Simulation summary

r2SCAN meta-GGA predicts that the (110) facet of Ir3Ni [P4/mmm, #123] (7.6 Å slab) has an average DOS within approximately ±0.2 eV of the Fermi level of 1.544 states/eV per atom.
DFT (PBEsol) gives FePt3 [I4/mmm, #139] an average DOS within approximately ±0.2 eV of the Fermi level of 1.106 states/eV per atom, an average band velocity magnitude at EF of 2.777 10⁵ m/s, a spin polarisation in the vicinity of the Fermi level of -7.35 % and a highest spin moment of any atom of 3.075 μ_B. As measured, FePt3 (Pm-3m) has an ordered moment of 3.3 μB (for Fe).
HSE06+D3(BJ) predicts that HfSbS4 [C2/m, #12] has an average DOS within approximately ±0.2 eV of the Fermi level of 0.261 states/eV per atom.
r2SCAN meta-GGA gives LiTl2TiCl6 [R-3] (remark: doubtful: the run may have ended in a false, metastable or unconverged electronic or spin state) an average DOS within approximately ±0.2 eV of the Fermi level of 0.501 states/eV per atom.
vdW-DF-C09 predicts that the (10-10) facet of Hf2ZrMo3N6 [P-62m, #189] (13.2 Å slab) has an average DOS within approximately ±0.2 eV of the Fermi level of 0.396 states/eV per atom.
optB88-vdW predicts that a slab cut parallel to the (001) plane of TaPt2 (~8 Å slab cut parallel to {11-20} of the hexagonal parent structure, with Al occupying the outermost Ta sites) has an average DOS within approximately ±0.2 eV of the Fermi level of 0.594 states/eV per atom.
PBEsol+SOC predicts that the (001) facet of CeAgSi2 [Cmcm, #63] (6.2 Å slab) has an average DOS within approximately ±0.2 eV of the Fermi level of 2.224 states/eV per atom, a highest spin moment of any atom of 0.711 μ_B and a maximum magnitude of the site-projected orbital moment of 0.690 μ_B.
DFT (PBEsol) predicts that the (100) facet of Sc5Fe [C2/m, #12] (10.2 Å slab) has an average DOS within approximately ±0.2 eV of the Fermi level of 1.355 states/eV per atom.
r²SCAN+rVV10 gives the (001) facet of SrPdSi [P2_13, #198] (6.5 Å slab) an average DOS within approximately ±0.2 eV of the Fermi level of 0.473 states/eV per atom.
DFT-LDA predicts that the (110) facet of Cr3Si4 [I4/mmm, #139] (6.4 Å slab) has an average DOS within approximately ±0.2 eV of the Fermi level of 0.587 states/eV per atom.
r2SCAN meta-GGA predicts that Mg3Y3Pt2Al [P-62m] has an average DOS within approximately ±0.2 eV of the Fermi level of 0.670 states/eV per atom.
AM05 gives the (001) facet of TaV2N [C2/m, #12] (5.6 Å slab) an average DOS within approximately ±0.2 eV of the Fermi level of 0.961 states/eV per atom, a spin polarisation in the vicinity of the Fermi level of -2.83 % and a highest spin moment of any atom of 1.379 μ_B.
DFT-LDA gives the (11-20) facet of ordered InP0.25As0.75 [R-3m, #166] (9.9 Å slab) an average DOS within approximately ±0.2 eV of the Fermi level of 0.457 states/eV per atom.
HSE06 hybrid DFT predicts that L21 ZrPd2In has an average DOS within approximately ±0.2 eV of the Fermi level of 0.537 states/eV per atom and an average band velocity magnitude at EF of 4.895 10⁵ m/s.
r2SCAN meta-GGA predicts that the (110) facet of InSn2Se4 [I-42d, #122] (7.0 Å slab) has an average DOS within approximately ±0.2 eV of the Fermi level of 0.259 states/eV per atom.
HISS gives the (101) facet of Ba9Ga4 [I4/m, #87] (10.4 Å slab) an average DOS within approximately ±0.2 eV of the Fermi level of 0.696 states/eV per atom.
r2SCAN meta-GGA predicts that the (110) facet of TiTaNbRh [F-43m, #216] (8.9 Å slab) has an average DOS within approximately ±0.2 eV of the Fermi level of 1.073 states/eV per atom.
HSE06 hybrid DFT gives the (100) facet of HfRh2Al5 [I4/mmm, #139] (4.1 Å slab) an average DOS within approximately ±0.2 eV of the Fermi level of 0.621 states/eV per atom.
DFT (PBEsol) predicts that the (100) facet of CCOC (Ca2CuO2Cl2) [I4/mmm, #139] (9.6 Å slab) has an average DOS within approximately ±0.2 eV of the Fermi level of 0.231 states/eV per atom.
HSE06 hybrid DFT gives the (100) surface of HfCu4Zn4 [I4/mmm] (12.6 Å film) an average DOS within approximately ±0.2 eV of the Fermi level of 0.294 states/eV per atom.
DFT-LDA predicts that the (100) surface of Ni3Ge [I4/mmm] (9.0 Å film) has an average DOS within approximately ±0.2 eV of the Fermi level of 0.951 states/eV per atom.
mBEEF predicts that the (100) facet of BaPtNiAl5 [Imm2, #44] (8.2 Å slab) has an average DOS within approximately ±0.2 eV of the Fermi level of 0.558 states/eV per atom.
HSE06 hybrid DFT gives the (110) facet of Hf5NbFe4 [P4/mmm, #123] (6.6 Å slab) an average DOS within approximately ±0.2 eV of the Fermi level of 0.452 states/eV per atom, a spin polarisation in the vicinity of the Fermi level of 14.35 % and a highest spin moment of any atom of 2.680 μ_B.
r2SCAN meta-GGA gives the (10-10) facet of Au5In2Sb2 [P-3m1, #164] (14.2 Å slab) an average DOS within approximately ±0.2 eV of the Fermi level of 0.351 states/eV per atom.
HSEsol gives a slab cut parallel to the (110) plane of Nb4W3Mo4 (≈9-Å-thick layer, indices in the ordered crystal's lattice basis) an average DOS within approximately ±0.2 eV of the Fermi level of 0.573 states/eV per atom.
DFT (PBEsol) gives the (010) facet of SrRhBi [P2_1/m, #11] (9.0 Å slab) an average DOS within approximately ±0.2 eV of the Fermi level of 0.847 states/eV per atom.
r2SCAN meta-GGA predicts that Ni2AuCu [P4mm, #99] has an average DOS within approximately ±0.2 eV of the Fermi level of 0.869 states/eV per atom, an average band velocity magnitude at EF of 2.667 10⁵ m/s, a spin polarisation in the vicinity of the Fermi level of -68.48 % and a highest spin moment of any atom of 0.713 μ_B.
HSE12s+SOC predicts that the (001) facet of PtNiZn3 [C2/c, #15] (4.3 Å slab) (remark: doubtful) has an average DOS within approximately ±0.2 eV of the Fermi level of 0.392 states/eV per atom.
DFT (PBEsol) gives a slab cut parallel to the (11-20) plane of LaIrAs2 (≈10-Å-thick layer, indices in the ordered crystal's lattice basis) an average DOS within approximately ±0.2 eV of the Fermi level of 0.505 states/eV per atom.
r²SCAN+D3(BJ)-ATM gives the (001) surface of Nb2O3 [C2/c] (9.2 Å film) an average DOS within approximately ±0.2 eV of the Fermi level of 0.542 states/eV per atom.
HSE06 hybrid DFT predicts that a slab cut parallel to the (110) plane of ordered Ta2W0.5Mo0.5 (approx. thickness 9 Å, Ti instead of the outermost W) has an average DOS within approximately ±0.2 eV of the Fermi level of 0.774 states/eV per atom.
DFT (PBEsol) gives the (010) facet of AuAg5Zn6 [Cmmm, #65] (6.6 Å slab) (remark: doubtful) an average DOS within approximately ±0.2 eV of the Fermi level of 0.351 states/eV per atom.